Computed values

Formula  Symmetry  Case  Method  Remark  Result
germanium-I  -  substitutional Sb dopant complexed with a substitutional P dopant, most favourable atomic arrangement for each defect charge  DFT-HSE06  -  V_rel (q = 0) 8.1 Å³; rate of change of formation energy with (001) in-plane biaxial tensile strain at charge 0 -47 meV/%; minimum ∂E_form/∂ε over orientations, uniaxial tension along [110] with lateral relaxation, charge state 0 -52 meV/%; rate of change of the formation energy with uniaxial-stress tensile strain along [110], q = 0, highest value over orientations 6 meV/%
a-Sn-Zn-O (Sn:Zn = 1:2) containing an H_i defect  -  154-atom supercell, sample 6  r2SCAN + transition-state theory  a learned potential made the glass; the activation energy is too high, to judge by measurements on In-Ga-Zn oxides  activation energy for defect diffusion (charge +1, 100–400 °C) 1.07 eV; log10 of the diffusion pre-exponential factor D_0 in cm²/s, charge state +1, 100 to 400 °C -1.3
anatase (titania)  -  substitutional Mn on the Ti site, spin state with total moment 2 μB for defect charge +1 and 3 μB for defect charge 0  DD-r2SCAN  the same atoms are lower as another defect; the spin is unsure; may be a broken-symmetry spin state; such values missed their lab check  effective phonon energy ħΩ in charge state +1, along the +1/0 configuration coordinate 38 meV; Franck–Condon shift d_FC in charge state 0, from the geometry of charge state +1 1.37 eV; Huang–Rhys factor on the q = 0 potential energy surface, starting from the q = +1 structure 26; effective phonon energy ħΩ in charge state 0, along the +1/0 configuration coordinate 47 meV; PL FWHM (0 K, electron capture, initial charge +1) 0.60 eV
clean (100)-oriented TiN surface  -  C atom (in C6H14N; bonded to 3 H and C; one of 4 alike) of the adsorbed product of the step SiH3* → SiH2* + H* (earlier: SiH3(NiPr2) dissociates at its bond to NiPr2), adsorbed at an areal density of 0.86/nm²  r2SCAN on r2SCAN+rVV10 geometries  the product may have lower forms  ground-state QTAIM charge of C 0.02 e; max–min spread in initial-state C 1s chemical shifts among like atoms 0.30 eV
gas-phase dissociative ionization e⁻ + SiI(OMe)3 → SiI(OMe)2⁺ + OCH3 + 2 e⁻  -  -  CCSD(T)//ωB97X-D3(BJ)  not checked against measurements  thermochemical threshold E_th(0 K) 11.68 eV
reaction SiCl4* → SiCl3* + Cl* on Si-terminated MnP-type RhSi(011) (axes b < a < c) precovered with 3.8 CH2CHCH2 per nm²  -  lateral cell area: 1.58 nm²  r2SCAN+rVV10//rev-vdW-DF2  the same calculation in rev-vdW-DF2 missed its lab check on clean surfaces' barriers; counts from the reactant's rearranged layer; the top may be too high, as its layer is in a higher form than the reactant's; the barrier may be too low, as DFT didn't follow the whole path  E_TS relative to the gas-phase reactant 1.61 eV
Ir(CH₂CHCH₂)₃(a) → Ir(CH₂CHCH₂)₂(CH₂CHCH)(a) + H(a) on the Ir(100) facet  -  -  harmonic transition-state theory on r2SCAN+rVV10//rev-vdW-DF2  the same calculation in rev-vdW-DF2 missed its lab check on barriers  log₁₀ of the forward rate constant k_f (s⁻¹) at 200 °C 9.2; log₁₀ of the forward rate constant k_f (s⁻¹) at 300 °C 10.0; log₁₀ of the forward rate constant k_f (s⁻¹) at 400 °C 10.5; log₁₀(k_−1/s⁻¹), reverse step, per site with θ = 1 for each reacting adsorbate, T = 300 °C -26.9; log10 of the reactive sticking probability at 300 °C 0.0
zinc-blende GaAs  F-43m  interstitial Fe, charge +2, spin 2, about C3v symmetry, nucleus: As with 4 Ga at 2.43 to 2.46 Å, 4.7 Å from the atom with the most spin, mean of 3 alike  DFT-HSE06  the isotropic part lacks core polarization; in a test radical the isotropic part was over 25% off the all-electron value  isotropic hyperfine coupling to arsenic-75 2.67 MHz; axial hyperfine interaction parameter b for ⁷⁵As (where A∥ = a + 2b) 0.51 MHz
product complex of the gas-phase protolysis Sc(MeCp)3 + CH3OH → Sc(CH3O)(MeCp)2 + MeCpH  -  singlet; MeCpH: 1-methylcyclopentadiene  PBE0-D3(BJ)//ωB97X-D3(BJ)  not checked against measurements  ΔH_298 with respect to the isolated reactants -87.7 kJ mol⁻¹
Ta  Im-3m  randomly placed Ge atoms on Ta sites, 12.0 per 100 lattice sites, atoms at rest, averaged over directions  PBEsol + Kubo-Greenwood  -  residual resistivity ρ_0 67.8 μΩ-cm; ratio of residual resistivity ρ_0 to defect content 5.6 μΩ cm per % of sites
wurtzite aluminum nitride  P6₃mc, no. 186  N vacancy complexed with substitutional Ga on the Al site, spin state with total moment 0 μB for defect charge +3 and 1 μB for defect charge +2  DFT-r2SCAN  this method missed its lab check  (3+/2+) defect level above the top of the valence band 0.20 eV; (3+/2+) defect level below the bottom of the conduction band 4.71 eV
reaction HfHCp(NH)Cl* → HfHCpCl* + NH* on Hf/N-terminated HfN(100)  -  -  optB88-vdW//rev-vdW-DF2  this method puts whole depositions too far uphill  ΔE_r (each adsorbed species calculated separately) 1.40 eV
amorphous In-Ga oxide (In:Ga = 1:2)  -  O atom (bonded to 1 In and 2 Ga; 3.94 Å from the defect) at an O vacancy (charge +2; the missing O was bonded to 1 In and 2 Ga; nearest metals In at 2.4 Å, Ga at 2.5 Å, Ga at 2.6 Å, Ga at 2.8 Å and Ga at 3.2 Å)  DFT-r2SCAN  such values missed their lab check; a learned potential made the glass; includes a lasting rearrangement of the glass  ¹⁷O quadrupolar coupling constant C_Q 5.17 MHz; EFG asymmetry parameter η 0.59
ordered Hf₀.₅Zr₀.₅O₂  P-1, no. 2  substitutional Br on the O site, ordered alloy, Wyckoff 2i, site environment 1 Hf + 2 Zr + 1 O, d_avg = 2.20 Å  r2SCAN with HSE06 band edges  this method missed its lab check on levels  ZPL energy for electron capture by the +3 charge state 4.24 eV; E_rel (e⁻ capture at q = +3) 2.54 eV; mean energy of the phonons coupled to electron capture by a center of charge +3 50 meV; Huang–Rhys factor S (lower bound, electron capture, q = +3) 50.3; classical energy barrier to non-radiative electron capture by the defect in charge state +3 0.28 eV; PL FWHM (300 K, electron capture, initial charge +3) 0.97 eV
GaAlAs₂ (P-4m2) with a substitutional Te concentration of 3.4×10²⁰/cm³ (1.56% of As lattice sites)  -  long-range-ordered alloy, regularly spaced neutral dopants, constrained to the pristine r2SCAN cell, no SO coupling  LAK on r2SCAN geometries  not checked against measurements; the sampled k-points may miss some valleys  electron Fermi energy referenced to the conduction band edge 0.307 eV
perovskite BaTiO3 with 1 Pb for Ba in 8 formula units  -  stress-free, space group R3m, pseudocubic axes a ≤ b ≤ c  r2SCAN+rVV10  this method missed its lab check; the cell is polar, so this may be a frozen ferroelectric's response  soft-mode frequency along the a axis 50 cm⁻¹; frequency of the soft mode polarized along b 50 cm⁻¹; soft-mode frequency along the c axis 50 cm⁻¹; fractional soft-mode contribution to ε_ion along a 0.23; relative weight of the soft mode in the phonon part of the permittivity (E ∥ b) 0.23; fraction of the c-axis ionic permittivity due to the soft mode 0.23
transition state for the gas-phase silylation reaction VOCl₃ + SiHCl₃ → VO(SiCl₃)Cl₂ + HCl  -  along the singlet reaction coordinate  ωB97X-D3(BJ)  -  forming H–Cl bond length 1.43 angstrom; Mayer bond order of the developing hydrogen–chlorine bond 0.56
aqueous cleavage of the Si-O bond of Si(OH)3-OSO2OH (a cluster model of SiO2 in sulfuric acid) by HO2⁻ (keeping its O-O bond)  -  microsolvated by 3 extra waters, 1 mol/L etchant, associative route  ωB97M-V/SMD//B3LYP-D4  this method missed its lab check  gas-phase electronic contribution to ΔG‡ at 25 °C 93.5 kJ mol⁻¹; implicit solvation term in ΔG‡ (25 °C) -50.1 kJ mol⁻¹; ΔZPVE term in ΔG‡ (25 °C) -2.4 kJ mol⁻¹; thermal enthalpy contribution to the Gibbs free energy of activation at 25 °C -4.0 kJ mol⁻¹; −TΔS contribution to ΔG‡ at 25 °C 9.9 kJ mol⁻¹
Co interstitial in a-Al₃O₃N  -  charge q = -1, E_F − E_VBM = E_g/2, mean of the per-cell minimum-energy sites  r2SCAN+rVV10 on r2SCAN geometries  not checked against measurements; a learned potential made the glass  incorporation energy with respect to bulk Co 4.28 eV; solution energy (atomic Co reference) -0.62 eV
beryllium telluride  F-43m, no. 216  sheared along [1-10] on (111), cell otherwise free to relax  DFT-r2SCAN  -  initial shear modulus 36 GPa
2H-molybdenum ditelluride  -  substitutional Sn on the Mo site  DD-RSH-CAM  this charge state isn't settled  d_min(Sn–Te), q = +1 2.87 angstrom; displacement of Sn from the lattice site in charge state +1 0.07 angstrom; d_min(Sn–Te), q = 0 2.86 angstrom; displacement of Sn from the lattice site in charge state 0 0.10 angstrom; d_min(Sn–Te), q = -1 2.86 angstrom; displacement of Sn from the lattice site in charge state -1 0.11 angstrom
gaseous Ni(SiHCl2)(acac)  -  acac: acetylacetonate  ωB97M-V//ωB97X-D3(BJ)  a ground state's spin is unsure  ΔE_ST (triplet minus singlet) 2.6 kJ mol⁻¹
monoclinic hafnium dioxide  -  substitutional Ta on the Hf site complexed with substitutional Sn on the Hf site, total magnetization (μB): 0 for q = -1, 1 for q = -2, metastable minimum for q = -1  DFT-r2SCAN  the host also self-traps holes; such values missed their lab check  PL band width W(0 K) for hole capture by the -2 state 0.48 eV
a-InGaZnO₄ with 6.9 surface OH sites per nm²  -  band of the In-O stretch of OH bonded to Al and In (mixed with the bend of OH bonded to Al and In; the lower in wavenumber of 2 such; one mode per cell) at the reacting site before the step O-H* + O-AlMe2* → (O)2AlMe* + CH4 (earlier: AlMe3 monomer binds at O-H and loses Me as CH4), A_cell = 1.2 nm²  rev-vdW-DF2  one small patch, and a learned potential made the glass  average length of the stretching bonds 2.200 angstrom